Computed values

We ran HSE06 with spin–orbit coupling on holes in BaHf(PO4)2 (P-3m1) (remark: The holes are so heavy that they may hop rather than move in bands, which the calculation assumes) and found that its Seebeck coefficient at 900 K (doping 1e+18 per cm³) is 889 μV/K, its Seebeck coefficient at 900 K (doping 1e+19 per cm³) is 690 μV/K, its Seebeck coefficient at 900 K (doping 1e+20 per cm³) is 492 μV/K and its Seebeck coefficient at 900 K (doping 1e+21 per cm³) is 294 μV/K. When Ca<sub>3</sub>MgTe<sub>4</sub> (P4/mmm) is calculated with r2SCAN+rVV10, the vibrational free energy (50 K) is 22 meV/atom, the vibrational free energy (100 K) is 16 meV/atom, the vibrational free energy (200 K) is -10 meV/atom, the vibrational free energy (298 K) is -48 meV/atom, the vibrational free energy (600 K) is -206 meV/atom and the vibrational free energy (1000 K) is -477 meV/atom. We ran r2SCAN meta-GGA on Cu<sub>2</sub>HgSiSe<sub>2</sub>S<sub>2</sub> (Fmm2) and found that its strongest infrared line is 465 cm-1, its strongest infrared line's intensity is 777 km/mol, its total infrared intensity is 2215 km/mol and its highest polar longitudinal frequency is 493 cm-1. We ran r2SCAN+rVV10 on Zr<sub>2</sub>Se<sub>3</sub>S (Pmn2<sub>1</sub>) (at 600 K) and found that its lattice thermal conductivity is 3.1 W/(m K), its isotopically pure lattice thermal conductivity is 3.1 W/(m K), its lattice thermal conductivity in 100 nm grains is 2.2 W/(m K), its lattice thermal diffusivity is 1.9 mm²/s, its isochoric heat capacity is 1.61 MJ/(m³ K) and its heat capacity weighted anharmonic linewidth percent of frequency is 5.1.